Simulation summary

formula & space group & functional & remark & result \\
\hline
lithium calcium orthosilicate & I$\bar{4}$2m, no. 121 & r2SCAN+rVV10 & doubtful: it includes the strain energy of another functional's geometry & formation energy per atom -3.00 eV atom⁻¹ \\
B2AlSb3 & I-4m2 & PBEsol & - & volumetric mass density 5.355 g/cc; average nearest-neighbor distance 2.364 Å; a-axis lattice constant 3.885 Å; lattice parameter c 17.01 Å; mean distance between the boron site and the 4 closest atoms 2.318 Å \\
ScInSi$_2$O$_7$ & C2, no. 5 & PBE & - & electron effective mass m* 0.53 m_e \\
Sc2GeSb2S7 & P-3m1 & LDA & - & formation energy per atom -1.03 eV atom⁻¹ \\